First-principles data

elementary step MoBr4* → MoBr3* + Br* on O-covered Mo(110) with 10.7 preadsorbed O atoms per nm², slab cell with a surface area of 1.12 nm²
functional: rev-vdW-DF2
remark: this method missed its lab check on clean surfaces' barriers; the layer has a lower arrangement that the search missed; the layer rearranges into a higher form than its reference, and a lower one may exist
energy of the transition state relative to the gas-phase reactant: -3.08 eV

adsorbed CH3CH2I on Ru(0001) with preadsorbed Cl at 5.9 atoms/nm², slab cell with a surface area of 1.02 nm²
functional: rev-vdW-DF2
net Bader charge on the adsorbate: 0.23 e
work function change on adsorption: -0.83 eV
highest harmonic wavenumber of the adsorbate: 3089 cm-1

ZnO, (Ag_Zn + N_O) complex, charge +2, spin 1, about Cs symmetry, nucleus: O with 1 N at 1.26 Å and 2 Zn at 2.11 Å, 1.26 Å from the atom with the most spin
functional: hybrid DFT (HSE06)
principal ¹⁷O hyperfine value (smallest in size): 21.4 MHz
principal ¹⁷O hyperfine value (middle in size): -39.6 MHz
principal ¹⁷O hyperfine value (largest in size): -53.9 MHz
core-polarization part of the isotropic ¹⁷O hyperfine coupling: 36.6 MHz

interstitial H in amorphous In-Si-Zn oxide (In:Si:Zn = 3:1:2), mean over sites
functional: HISS
remark: a learned potential made the glass; not checked against measurements
lowest single-hop barrier (charge +1, the proton moves to another O): 0.77 eV

orthorhombic Ni2Si (Pnma), Co2Si-type, b < a < c, (010)[001] shear, all other stress components relaxed
functional: DFT (PBEsol)
remark: not checked against measurements
engineering shear strain at the peak stress: 19.8 %

hexagonal Ti (P6_3/mmc), Cl_i defect, in 1 bar HCl + 1 bar H2, provided no compound precipitates
functional: RPBE on rescaled r²SCAN geometries
remark: not checked against measurements
log10 of the solubility in Cl atoms per host atom (100 °C): -17.8
log10 of the solubility in Cl atoms per host atom (400 °C): -12.3
log10 of the solubility in Cl atoms per host atom (800 °C): -9.6

gas-phase dissociation Hf(SiCl3)(NMe2)3⁺ (rearranged) → Hf(SiCl3)(NMe2)2⁺ (rearranged) + NMe2
functional: ωB97M-V//ωB97X-D3(BJ)
remark: not checked against measurements
dissociation energy at 0 K: 2.11 eV

monoclinic ZrO2, N_O defect, 3-fold Zr-coordinated O site, mean distance 2.09 Å, total magnetic moment 1 μB for q = 0 and 0 μB for q = -1, metastable configuration for q = -1
functional: DFT (r2SCAN)
remark: one charge is never the lowest (negative U); the host also self-traps holes; from an extrapolated curve; such barriers missed their lab check, and real ones can be far lower
classical capture barrier from the configuration-coordinate curves (hole capture at charge -1): 0.03 eV